Ru (P63/mmc), Si-Si pair (Si on Ru's site), 96-site supercell, 4.69 Å apart, on lattice sites 4.69 Å apart, sharing 2 host neighbours; r²SCAN; change in relaxation volume upon pair formation: -0.1 Å^3; maximum displacement d_max of the host atoms: 0.02 Å; Si QTAIM charge (lower of 2 unique values): 0.33 e; Bader charge on Si (higher of 2 distinct values): 0.34 e; minimum Si-Ru distance: 2.64 Å; Si off-site displacement: 0.01 Å
Zn2SiO4 in non-crystalline form, reaction Zn-O + HF → Zn-F + H-O of one molecule with one Zn-O bond, at one 2.01 Å bond picked for a low transition state, with the attacked Zn bonded to 4 O, and the leaving O to 1 Si and 3 Zn at angles of 106°, 112° and 113° to the bond, before the molecule comes; r²SCAN+rVV10 (remark: a learned potential made the glass); attacked-Zn Bader charge: 1.37 e; Bader effective charge of the departing O atom: -1.44 e
wurtzite AlN (P63mc), Mg on Al's site next to Zr on Al's site, charge -1, spin 1/2, about Cs symmetry, nucleus: N with 3 Al at 1.86 to 1.87 Å and 1 Zr at 2.25 Å, 2.25 Å from the atom with the most spin; r²SCAN on HSE06 geometries; ¹⁴N nuclear quadrupole coupling constant: 0.32 MHz; ∫(ρ↑ − ρ↓) dV over the atom's Voronoi cell: 0.051 electrons
substitutional Rh at a top-layer Ni site of the Ni-terminated δ-Ni2Si(100) surface, indices refer to a cell with b < a < c; BEEF-vdW on rescaled rev-vdW-DF2 geometries (remark: the same calculation in rev-vdW-DF2 missed its lab check on pure metals; the clean slab may be magnetic; run without spin, though it may be magnetic); ΔE for host + Rh(s) → host with Rh replacing one Ni + Ni(s, ferromagnetic): -0.23 eV
organosilicate glass (SiCOH) with one methyl group to three Si (modelled as Si30C10O55H30), reaction Si-CH3 + HBr → Si-Br + CH4 of one molecule with one Si-CH3 bond, at one 1.83 Å bond picked as typical, with the attacked Si bonded to 3 O and 1 C, and the leaving C to 3 H and 1 Si at angles of 110°, 110° and 112° to the bond; rev-vdW-DF2 on r²SCAN+rVV10 geometries (remark: barely checked against measurements; the glass is a bond-switching model; probably about 0.2 eV too low, to judge by coupled cluster on molecules); E_TS (vs. free gas + empty glass): 1.68 eV; energy barrier relative to the most stable pre-reaction complex at the bond: 1.57 eV
Ir(111) (clean surface), Ru atom (bonded to 6 C, and to 4 Ir of the surface) of intact adsorbed RuCp2, areal coverage of 0.98 per square nanometer; RPBE ΔSCF on r²SCAN+rVV10 geometries (remark: its lab check passed, but had no case like this; partly dissociated, with a bond stretched by over 18%; its calibration, in a metal, may not carry over; at best metastable, as a reacted form is lower; less sure for a transition metal in a compound); E_B(Ru 3d5/2) (E_F = 0, calibrated to one experimental line): 279.90 eV
AlCTi2 (P63/mmc, hexagonal), MAX phase, uniaxial tension along [10-10], all other stress components relaxed; RPBE (remark: past the first instability in r2SCAN); Cauchy stress at 15% tensile strain: 25.4 GPa; Cauchy stress at 17.5% tensile strain: 26.4 GPa; Cauchy stress at 20% tensile strain: 26.7 GPa; Cauchy stress at 22.5% tensile strain: 26.3 GPa; Cauchy stress at 25% tensile strain: 25.0 GPa
grain-boundary V in fcc Cu, S11 (113)[1-10] symmetric tilt boundary, solute concentration at the boundary of 1 atom/0.85 nm²; r²SCAN (remark: this method missed its lab check); solute segregation energy to the lowest-energy site from a substitutional site in bulk Cu (negative if bound): -0.10 eV